DFT results

With vdW-DF2, we obtain for AlB3N4 (Pmm2) (at 1.5 GPa) a calculated smallest direct gap of 3.116 eV.
With LDA, we obtain for CoAg (P-6m2) a lattice constant a of 2.641 Å, a lattice constant c of 4.392 Å, a density of 10.44 g/cm³, a mean distance to the nearest neighbour of 2.641 Å, a shortest distance from Co to its first shell of neighbours of 2.641 Å and a longest distance from Co to its first shell of neighbours of 2.674 Å.
Calculations on WVN$_{2}$ (P3m1) ([1-100]–[11-20] shear strain: +1.8%) with LDA yield a density of states within about 0.2 eV of the Fermi level of 0.800 states/eV per atom, an energy relative to the unstrained cell of 1.073 meV/atom and a shear stress of 1.568 GPa.
Calculations on In2CTe (R-3m) (at 0.5 GPa) with PBE yield a density of states within about 0.2 eV of the Fermi level of 0.341 states/eV per atom and a mean Fermi velocity of 7.924 10⁵ m/s.
Calculations on HfSi$_{5}$N$_{8}$ (R-3m) with PET-OMat-S (machine-learned potential) yield a shear modulus (Hill average) of 192.9 GPa, a Young's modulus (Hill average) of 459.5 GPa, an elastic constant C11 of 555.8 GPa, an elastic constant C12 of 114.5 GPa, an elastic constant C13 of 105.3 GPa and an elastic constant C33 of 477.0 GPa.
With r2SCAN, we obtain for TiPdSi (F-43m) a bulk modulus of 158 GPa.
Calculations on GaAl$_{2}$As$_{3}$ (I-4m2) ((001) biaxial strain, ε = -1%) with PBE yield a lowest optical phonon at the zone centre (negative if imaginary) of 78.95 cm⁻¹.
Calculations on Hf$_{2}$GeSiO$_{8}$ (Imm2) with PBE yield a hole mass (harmonic mean over directions) of 1.783 m_e.